First-principles data

Crystal  Symmetry  System  Theory  Remark  Result
Σ5 (210)[001] symmetric tilt grain boundary in fcc Cu  -  tension normal to the boundary at 0 K, lateral lattice fixed, 30-site bicrystal, minimum width 3.6 Å, boundary spacing 12 Å, 520 eV cutoff  RPBE  not checked against measurements; usually a few % past an instability  maximum normal stress in a first-principles tensile test 14.9 GPa
hexagonal trisilicon tetranitride  P6$_{3}$/m  structure type β-Si$_{3}$N$_{4}$, tensile axis ∥ [10$\bar{1}$0], other σ$_{ij}$ = 0  r²SCAN  this method missed its lab check  ideal tensile strength (first maximum of the true stress) 62.8 GPa; ideal strength to Young's modulus ratio 0.182
AlN  P63mc  ordered alloy with Y on 1 of 6 Al sites, wurtzite structure, neutral Al5YN6 cell of symmetry P31m, in tension along [0001], other stresses relaxed  GGA-PBEsol  not checked against measurements; earlier instabilities weren't tested  ideal tensile strength (first maximum of the true stress) 31.9 GPa; ε$_{eng}$ at peak tensile stress 15.6 %; relative change in theoretical tensile strength σ$_{th}$ vs. the pure host -22.3 %
cubic nickel monoaluminide  Pm$\bar{3}$m  pulled along [100] under a steady isostatic pressure of 4 GPa, otherwise free to deform, stress and strain zeroed after pressurization  GGA-PBEsol  not checked against measurements; in r2SCAN an instability sets in before the peak  ideal tensile strength (first maximum of the true stress) 46.9 GPa; ε$_{eng}$ at peak tensile stress 60 %
cubic carbon  Fd$\bar{3}$m  pulled along [100] under a steady isostatic pressure of 8 GPa, otherwise free to deform, stress and strain zeroed after pressurization  HSE06 on r²SCAN geometries  not checked against measurements  tensile σ$_{ideal}$ (estimated at r2SCAN ε$_{peak}$) 244.9 GPa
Σ9 (114)[1-10] symmetric tilt grain boundary in bcc W  -  tension normal to the boundary at 0 K, lateral lattice fixed, 34-site bicrystal, minimum width 4.5 Å, boundary spacing 13 Å, 520 eV cutoff  GGA-PBEsol  not checked against measurements; usually a few % past an instability  maximum normal stress in a first-principles tensile test 35.9 GPa
elemental silicon  Fd$\bar{3}$m  ordered alloy with arsenic at a site fraction x = 1/8 on the silicon sublattice, Si$_{7}$As (P$\bar{4}$3m), uncharged cell, stretched in the [111] direction with all other strains free to relax  GGA-PBEsol  not checked against measurements; earlier instabilities weren't tested  ideal tensile strength (first maximum of the true stress) 15.0 GPa; ε$_{eng}$ at peak tensile stress 22.5 %; relative change in theoretical tensile strength σ$_{th}$ vs. the pure host -25.6 %
cubic tantalum(III) nitride  Fm$\bar{3}$m  under [111] uniaxial tensile stress  r²SCAN  this method missed its lab check; in r2SCAN the structure is unstable, or nearly so, even before it's strained; another distortion may set in much earlier; earlier instabilities weren't tested  ideal tensile strength (first maximum of the true stress) 105.3 GPa; ideal strength to Young's modulus ratio 0.809